According to r2SCAN, EuPdSi [P213] has a Eu magnetic moment of 6.80 Bohr magnetons.

At the r2SCAN+rVV10 level, Sn-119 Mossbauer data on TlSnAsSe3 [P21/m] shows a Sn isomer shift relative to CaSnO3 or SnO2 of 3.35 mm/s, a Mössbauer quadrupole splitting of tin of 0.78 mm/s, an electric field gradient Vzz at Sn of -8.92 ×10²¹ V/m² and an asymmetry parameter η of the Sn EFG tensor of 0.57.

At the r2SCAN+rVV10 level, Rb2SiAs2 [Ibam] shows an electric field gradient Vzz at As of -16.5 ×10²¹ V/m², an asymmetry parameter η of the As EFG tensor of 0.93, an As NQCC (absolute value) of 124 MHz and a highest zero-field quadrupole resonance frequency of the As nuclei of 70.4 MHz.

According to r2SCAN, SrPt4Ga2Al [R-3m] has a NN Pt–Al separation of 2.44 Å, a NN Pt–Ga separation of 2.49 Å and a NN Sr–Pt separation of 3.28 Å.